| Formula | System | Method | Remark | Result |
|---|---|---|---|---|
| amorphous In-Ga-Zn oxide (In:Ga:Zn = 1:2:1) | Ga atom (bonded to 4 O and 1 H; to 5 O without the defect; 1.79 Å from the defect) at interstitial H (charge -1; as H on metal; nearest metals Zn at 1.6 Å, Ga at 1.8 Å, In at 3.1 Å, Ga at 3.2 Å and Ga at 3.2 Å) | r2SCAN | such values missed their lab check; a learned potential made the glass; usually not the lowest form at this charge | quadrupole interaction constant C_Q of the ⁷¹Ga nucleus -19.5 MHz; asymmetry ηQ of the quadrupole coupling tensor 0.72 |
| amorphous In-Ga-Zn oxide (In:Ga:Zn = 3:1:1) | Ga atom (bonded to 5 O at 1.88 to 2.01 Å), defect-free, quenched sample 2 | HSE06 on r2SCAN geometries | such values missed their lab check; a learned potential made the glass | quadrupole interaction constant C_Q of the ⁷¹Ga nucleus 7.3 MHz |
| amorphous In-Ga-Zn-O (In:Ga:Zn = 1:3:2) | Ga atom (bonded to 4 O; 3.59 Å from the defect) at interstitial H (charge -1; as H on metal; nearest metals In at 1.8 Å, Zn at 2.0 Å, In at 2.8 Å, Ga at 2.9 Å and Zn at 3.2 Å) | r2SCAN | such values missed their lab check; a learned potential made the glass; usually not the lowest form at this charge | quadrupole interaction constant C_Q of the ⁷¹Ga nucleus 9.5 MHz; asymmetry ηQ of the quadrupole coupling tensor 0.86 |
| amorphous In-Ga-Zn-O (In:Ga:Zn = 1:4:1) | Ga atom (bonded to 6 O; 3.15 Å from the defect) at an O vacancy holding two H (charge 0; as two H on metals; the missing O was bonded to 1 In and 2 Ga; nearest metals Ga at 2.1 Å, Ga at 2.4 Å, In at 2.5 Å, Ga at 2.9 Å and Ga at 3.3 Å) | LAK on r2SCAN geometries | such values missed their lab check; a learned potential made the glass; the sign means little, as η is near 1 | quadrupole interaction constant C_Q of the ⁷¹Ga nucleus -17.9 MHz |
| amorphous Ga2O3 | Ga atom (bonded to 4 O; 2.32 Å from the defect) at interstitial H (charge +1; as a hydroxyl; nearest metals Ga at 2.2 Å, Ga at 2.3 Å, Ga at 2.6 Å, Ga at 2.9 Å and Ga at 2.9 Å) | HSE06 on r2SCAN geometries | such values missed their lab check; a learned potential made the glass; includes a lasting rearrangement of the glass | quadrupole interaction constant C_Q of the ⁷¹Ga nucleus -22.6 MHz |
| a-InGaZnO4 obtained at a quenching rate of 270 K ps⁻¹ | Ga atom (with a share of the trapped electrons; neighbours O at 1.84, 1.84 and 1.86 Å; nearest metal In at 2.57 Å; 3.54 Å from the defect) at interstitial H (charge -1; as a hydroxyl; nearest metals Zn at 2.6 Å, Zn at 2.7 Å, Zn at 2.8 Å, In at 2.9 Å and In at 3.3 Å) | HSE06 on r2SCAN geometries | such values missed their lab check; a learned potential made the glass; metals trap two of the electrons, and in HSE06 such forms are almost never as stable as charge +1; includes a lasting rearrangement of the glass | quadrupole interaction constant C_Q of the ⁷¹Ga nucleus 10.0 MHz; asymmetry ηQ of the quadrupole coupling tensor 0.40 |
| amorphous In-Ga-Zn-O (In:Ga:Zn = 4:1:1) | Ga atom (bonded to 4 O; 2.37 Å from the defect) at an O vacancy holding two H (charge +2; as one H on metal and a hydroxyl; the missing O was bonded to 2 In, 1 Ga and 1 Zn; nearest metals In at 1.6 Å, Ga at 2.4 Å, In at 2.5 Å, Zn at 2.8 Å and In at 3.7 Å) | HSE06 on r2SCAN geometries | such values missed their lab check; a learned potential made the glass | quadrupole interaction constant C_Q of the ⁷¹Ga nucleus 14.3 MHz |
| amorphous In-Ga-Zn-O (In:Ga:Zn = 2:1:1) | Ga atom (bonded to 5 O at 1.88 to 2.19 Å), quenched, defect-free, sample ID 5 | r2SCAN with semicore states | such values missed their lab check; a learned potential made the glass | quadrupole interaction constant C_Q of the ⁷¹Ga nucleus 11.6 MHz |
| amorphous Ga-Zn oxide (Ga:Zn = 1:2) | Ga atom (neighbours O at 1.80, 1.82 and 1.87 Å; H at 1.69 Å; nearest metal Zn at 3.08 Å; 1.69 Å from the defect) at an O vacancy holding two H (charge +2; as one H on metal and a hydroxyl; the missing O was bonded to 2 Ga and 1 Zn; nearest metals Ga at 1.8 Å, Ga at 1.9 Å, Zn at 2.3 Å, Zn at 2.7 Å and Zn at 3.6 Å) | r2SCAN | such values missed their lab check; a learned potential made the glass | quadrupole interaction constant C_Q of the ⁷¹Ga nucleus 19.5 MHz; asymmetry ηQ of the quadrupole coupling tensor 0.62 |
| amorphous In-Ga-Zn oxide (In:Ga:Zn = 2:1:2) | Ga atom (with a share of the trapped electrons; neighbours O at 1.90, 1.91 and 1.92 Å; nearest metal Ga at 2.57 Å; 1.36 Å from the defect) at an O vacancy (charge 0; the missing O was bonded to 2 Ga and 1 Zn; nearest metals Ga at 1.4 Å, Ga at 1.7 Å, Zn at 2.0 Å, Zn at 3.0 Å and In at 3.2 Å) | LAK on r2SCAN geometries | such values missed their lab check; a learned potential made the glass | quadrupole interaction constant C_Q of the ⁷¹Ga nucleus 16.4 MHz; asymmetry ηQ of the quadrupole coupling tensor 0.71 |
| amorphous ternary oxide containing indium and gallium in a mole ratio of 1 to 1 | Ga atom (with a share of the trapped electrons; neighbours O at 1.86, 1.90, 2.01 and 2.18 Å; nearest metal In at 2.65 Å; 1.58 Å from the defect) at an O vacancy (charge 0; the missing O was bonded to 1 In and 3 Ga; nearest metals In at 1.5 Å, Ga at 1.6 Å, Ga at 2.7 Å, Ga at 2.7 Å and Ga at 3.1 Å) | r2SCAN | such values missed their lab check; a learned potential made the glass; includes a lasting rearrangement of the glass; the sign means little, as η is near 1 | quadrupole interaction constant C_Q of the ⁷¹Ga nucleus -17.4 MHz; asymmetry ηQ of the quadrupole coupling tensor 0.96 |
| amorphous ternary oxide containing gallium and zinc in a mole ratio of 5 to 1 | Ga atom (bonded to 4 O; 3.74 Å from the defect) at an O vacancy (charge 0; the missing O was bonded to 3 Ga; nearest metals Ga at 1.5 Å, Ga at 1.6 Å, Ga at 2.2 Å, Ga at 3.4 Å and Ga at 3.7 Å) | r2SCAN | such values missed their lab check; a learned potential made the glass; the sign means little, as η is near 1 | quadrupole interaction constant C_Q of the ⁷¹Ga nucleus 23.2 MHz; asymmetry ηQ of the quadrupole coupling tensor 1 |
| amorphous In-Ga-Zn-O (In:Ga:Zn = 4:2:3) | Ga atom (bonded to 5 O; 3.56 Å from the defect) at an O vacancy holding one H (charge +1; as H on metal; the missing O was bonded to 2 In and 2 Zn; nearest metals In at 2.0 Å, Zn at 2.2 Å, In at 2.3 Å, Zn at 2.6 Å and In at 3.4 Å) | HSE06 on r2SCAN geometries | such values missed their lab check; a learned potential made the glass | quadrupole interaction constant C_Q of the ⁷¹Ga nucleus 14.4 MHz |
| amorphous In-Ga oxide (In:Ga = 1:2) | Ga atom (bonded to 4 O; 3.31 Å from the defect) at an O vacancy holding two H (charge +2; as one H on metal and a hydroxyl; the missing O was bonded to 4 Ga; nearest metals Ga at 1.8 Å, Ga at 2.0 Å, Ga at 2.2 Å, Ga at 2.2 Å and Ga at 3.3 Å) | r2SCAN | such values missed their lab check; a learned potential made the glass | quadrupole interaction constant C_Q of the ⁷¹Ga nucleus -20.7 MHz; asymmetry ηQ of the quadrupole coupling tensor 0.47 |
| amorphous Ga-Zn oxide (Ga:Zn = 1:1) | Ga atom (bonded to 4 O; 2.09 Å from the defect) at an O vacancy holding one H (charge +1; as H on metal; the missing O was bonded to 2 Ga and 1 Zn; nearest metals Zn at 1.9 Å, Ga at 2.1 Å, Ga at 2.2 Å, Ga at 3.2 Å and Zn at 3.2 Å) | LAK on r2SCAN geometries | such values missed their lab check; a learned potential made the glass | quadrupole interaction constant C_Q of the ⁷¹Ga nucleus 24.4 MHz |
| amorphous In-Ga-Zn-O (In:Ga:Zn = 2:2:1) | Ga atom (bonded to 4 O; 3.08 Å from the defect) at interstitial H (charge -1; as a hydroxyl; nearest metals Ga at 2.6 Å, In at 2.6 Å, Ga at 2.6 Å, In at 2.7 Å and Ga at 3.1 Å) | r2SCAN | such values missed their lab check; a learned potential made the glass; it may ionize in a larger cell; metals trap two of the electrons, and in HSE06 such forms are almost never as stable as charge +1 | quadrupole interaction constant C_Q of the ⁷¹Ga nucleus -8.1 MHz; asymmetry ηQ of the quadrupole coupling tensor 0.54 |
| amorphous In-Ga-Zn-O (In:Ga:Zn = 1:3:6) | Ga atom (bonded to 4 O at 1.84 to 1.91 Å) (the lower in coupling of 2 such), quenched, defect-free, sample ID 3 | r2SCAN with semicore states | such values missed their lab check; a learned potential made the glass | quadrupole interaction constant C_Q of the ⁷¹Ga nucleus -4.9 MHz |
| amorphous ternary oxide containing gallium and zinc in a mole ratio of 2 to 1 | Ga atom (bonded to 4 O; 3.86 Å from the defect) at an O vacancy holding two H (charge 0; as two H on metals; the missing O was bonded to 3 Ga; nearest metals Ga at 1.9 Å, Ga at 2.0 Å, Ga at 2.4 Å, Ga at 3.3 Å and Ga at 3.4 Å) | r2SCAN | such values missed their lab check; a learned potential made the glass | quadrupole interaction constant C_Q of the ⁷¹Ga nucleus -27.7 MHz; asymmetry ηQ of the quadrupole coupling tensor 0.20 |
| amorphous In-Ga-Zn oxide (In:Ga:Zn = 3:1:2) | Ga atom (bonded to 4 O; to 5 O without the defect; 2.25 Å from the defect) at an O vacancy holding two H (charge +2; as one H on metal and a hydroxyl; the missing O was bonded to 2 In, 1 Ga and 1 Zn; nearest metals In at 2.0 Å, In at 2.2 Å, Ga at 2.2 Å, Zn at 2.9 Å and Ga at 3.4 Å) | HSE06 on r2SCAN geometries | such values missed their lab check; a learned potential made the glass | quadrupole interaction constant C_Q of the ⁷¹Ga nucleus 12.2 MHz |
| amorphous In-Ga-Zn oxide (In:Ga:Zn = 2:3:1) | Ga atom (bonded to 5 O; 3.50 Å from the defect) (the lower in coupling of 2 such) at an O vacancy (charge 0; the missing O was bonded to 1 In and 2 Ga; nearest metals Ga at 1.5 Å, Ga at 1.5 Å, In at 2.3 Å, Ga at 2.7 Å and Ga at 3.5 Å) | r2SCAN | such values missed their lab check; a learned potential made the glass | quadrupole interaction constant C_Q of the ⁷¹Ga nucleus -17.9 MHz; asymmetry ηQ of the quadrupole coupling tensor 0.30 |
| amorphous ternary oxide containing indium and gallium in a mole ratio of 1 to 5 | Ga atom (bonded to 4 O; to 5 O without the defect; 3.82 Å from the defect) at interstitial H (charge +1; as a hydroxyl; nearest metals Ga at 2.3 Å, Ga at 2.4 Å, Ga at 2.5 Å, Ga at 2.8 Å and Ga at 3.4 Å) | HSE06 on r2SCAN geometries | such values missed their lab check; a learned potential made the glass; includes a lasting rearrangement of the glass; the sign means little, as η is near 1 | quadrupole interaction constant C_Q of the ⁷¹Ga nucleus 24.2 MHz |
| amorphous ternary oxide containing indium and gallium in a mole ratio of 3 to 1 | Ga atom (bonded to 4 O; 3.78 Å from the defect) at interstitial H (charge -1; as a hydroxyl; nearest metals In at 2.6 Å, In at 2.6 Å, In at 2.6 Å, In at 2.8 Å and In at 3.1 Å) | r2SCAN | such values missed their lab check; a learned potential made the glass; it may ionize in a larger cell; metals trap two of the electrons, and in HSE06 such forms are almost never as stable as charge +1; includes a lasting rearrangement of the glass | quadrupole interaction constant C_Q of the ⁷¹Ga nucleus -20.1 MHz; asymmetry ηQ of the quadrupole coupling tensor 0.47 |